- Ba2Sr2As2O (I4/mmm): MACE-MPA-0 (machine-learned potential) bulk modulus 40 GPa
- W2SnSe6 (C2/m, #12): r2SCAN+rVV10 bulk modulus 39 GPa
- Hg3CdTeSe3 (Cm, #8): PBEsol bulk modulus 49 GPa
- Ga7As6Sb (R3m, #160): PET-OMAD-S+D3(BJ) (machine-learned potential) bulk modulus 67 GPa
- In2BaH2 (P-3m1, #164): HSE06 bulk modulus 35 GPa
- InScYN3 (Imm2, #44): PET-OMat-S (machine-learned potential) bulk modulus 161 GPa
- Cd4Sb3AsBr4 (Cm, #8): rVV10 bulk modulus 19 GPa
- ordered Zr0.2Ti0.8C (I4/m, #87): PBEsol bulk modulus 257 GPa
- Be2MgN2 (P-3m1, #164): PET-OMAD-S (machine-learned potential) bulk modulus 190 GPa
- Sn2Sb2Te2Se3 (Cm, #8): PBEsol bulk modulus 38 GPa
- Cs2SeCl4Br2 (I4/mmm, #139): HISS bulk modulus 10 GPa
- Ni4SeO3 (I-42m): PET-MAD-S 1.6 (machine-learned potential) bulk modulus 171 GPa
- CoMoN2 (P63mc): PET-OMat-S (machine-learned potential) bulk modulus 204 GPa
- VTaN2 (Pmm2, #25): HSE06 bulk modulus 359 GPa
- Cu2MgGeTe4 (I-42m, #121): PET-OMAD-S (machine-learned potential) bulk modulus 49 GPa
- SrTlSCl (R3m, #160): PET-OMat-S (machine-learned potential) bulk modulus 15 GPa
- Bi2Sb2SSeTe4 (Cm, #8): SevenNet-0+D3(BJ) (machine-learned potential) bulk modulus 40 GPa
- ordered Mg0.5Hg0.5S (I-42d, #122): PET-OMat-S (machine-learned potential) bulk modulus 52 GPa
- Cd2SrC3N6 (C2/m, #12): r2SCAN bulk modulus 84 GPa
- Ti2NiTa (P4/mmm, #123): PET-OMat-S (machine-learned potential) bulk modulus 150 GPa
- Ga2Te2S3 (C2/m, #12): rVV10 bulk modulus 24 GPa
- ordered Ge0.5Sn0.5 (Pmma, #51): PET-OMAD-S (machine-learned potential) bulk modulus 49 GPa
- Al4Cu3Ru (P4/mmm, #123): HSE06 bulk modulus 133 GPa
- Ca2AgAuO4 (C2/m): PBEsol bulk modulus 104 GPa